Simulation summary

tetragonal CaPdY2 (P4/mmm) was studied in MACE-MPA-0 (machine-learned potential), where its average volume per atom equals 30 Å³ per atom.
monoclinic Te12TiZr3 (Cm) was studied in r2SCAN+D3(BJ), where its ΔEf equals -0.8 eV/atom.
A neutral O vacancy (2-fold site) in NaFeGe2O6 (C2/c) (40-atom cell) was studied in r2SCAN meta-GGA (remark: not the ground state), where its average displacement of first-nearest-neighbor atoms away from the defect site equals -0.056 Å and its maximum host-atom displacement equals 0.319 Å.
Within DFT (PBEsol), cubic BiIrSc (110) (F-43m) (11.3 Å thin film) is found to have a surface energy of 1.2 J/m².
rhombohedral AlPSZn (11-20) (R3m) (9.6 Å thin film) was studied in DFT-LDA, where its electron affinity (EA) equals 4.3 eV.
A substitutional Hf impurity at the Ta site in orthorhombic IrSiTa (Pnma) (x_Hf = 12.5%) was studied in HISS, where its density of electronic states g(E) within roughly 0.4 eV on either side of the Fermi level equals 0.195 states/eV per atom.
Ge substituting for Sn in ScAgSnS4 (Imma) (1 in 4) was studied in HISS (remark: doubtful), where its calculated maximum bandgap in the neighbourhood of the Fermi energy equals 1.206 eV.
Within HSE12s, a substitutional Co impurity at the Fe site (next to 4 Fe, 3 Ni and 5 Pt) in triclinic Fe5Ni4Pt4 (P-1) (1/10 substitution) is found to have a density of electronic states g(E) within roughly 0.4 eV on either side of the Fermi level of 0.287 states/eV per atom, a spin polarisation near the Fermi level of -23.70 %, a cell spin magnetic moment of 43.48 μ_B and a largest on-site spin moment of 3.651 μ_B.